Simulation summary

- orthorhombic SrNb$_{2}$O$_{4}$ (Pbcm), NM calculation: r2SCAN calculated band gap 1.34 eV